DFT results

Task: estimate the r2SCAN result for a neutral Sr-on-Pd antisite (7-fold site) in Sr3Pd8Au (space group C2/m) (36-atom cell).
Answer: average DOS within approximately ±0.4 eV of the Fermi level 0.453 states/eV per atom

Task: estimate the N12 result for a (001) film of HfIn2 (approx. thickness 13 Å, Zn instead of the outermost In).
Answer: average DOS within approximately ±0.2 eV of the Fermi level 0.579 states/eV per atom